Calculated properties

compound & space group & method & absorption of a small sphere in water (400 to 700 nm) [μm²/μm³] & absorption of a small sphere in water (700 to 1350 nm) [μm²/μm³] \\
\hline
orthorhombic Zr$_4$ZnO$_2$ & Cmcm & r2SCAN meta-GGA & 15 & 5.6 \\
orthorhombic TiPd$_2$Au & Pmmn & r2SCAN meta-GGA & 9.4 & 3.5 \\
monoclinic Zr$_2$Ni$_2$Si & C2/c & r2SCAN meta-GGA & 17 & 4.9 \\
tetragonal YNi$_2$Si$_3$ & I4/mmm & r2SCAN meta-GGA & 15 & 7.6 \\
orthorhombic Mg$_3$Cu$_4$P$_4$ & Immm & r2SCAN meta-GGA & 6.4 & 5.3 \\
Sr2ZrPt7Ge3 & I-4m2 & r2SCAN meta-GGA & 15 & 4.3 \\
Ca3Pt2As4 & C2/m & r2SCAN meta-GGA & 12 & 6.8 \\
tetragonal CaAu$_4$Ga$_2$ & I4/mmm & r2SCAN meta-GGA & 18 & 2.7 \\
orthorhombic Sc$_3$Se$_4$ & Cmmm & r2SCAN meta-GGA & 6.4 & 13 \\
tetragonal RhCu$_5$Au$_2$ & I4/mmm & r2SCAN meta-GGA & 18 & 3.0 \\
tetragonal ScIr$_2$Al & P4/mmm & r2SCAN meta-GGA & 16 & 4.9 \\
monoclinic Zr$_2$Ni$_2$P$_3$ & C2/m & r2SCAN meta-GGA & 14 & 5.6 \\
HfIr7 & Fm-3m & r2SCAN meta-GGA & 11 & 2.8 \\
TaNb2Si6 & C222 & r2SCAN meta-GGA & 6.8 & 3.2 \\
tetragonal Ta$_2$B & I4/mcm & r2SCAN meta-GGA & 11 & 4.5 \\
cubic Y$_2$Rh$_6$Si & Fm$\bar{3}$m & r2SCAN meta-GGA & 14 & 6.0 \\